Simulation summary

| crystal | symmetry | functional | remark | ΔH_mix relative to Ba₄Hg₂AsP₃ (P1) and Ba₄Zn₂AsP₃ (P1) [meV/atom] |
|---|---|---|---|---|
| Ba8ZnHg3As2P6 | P1 | HSE06 | doubtful: it includes the strain energy of another functional's geometry | 3.011 |